Calculated properties

| Compound | Space group | Case | Theory | Result |
|---|---|---|---|---|
| TaAg2 | P6/mmm | - | PBEsol | density of states within about 0.4 eV of the Fermi energy 0.352 states/eV per atom |
| AgSr5O6(010) | C2/m, no. 12 | 5.3 Å thick film | r²SCAN | E_surf 1.40 J m-2 |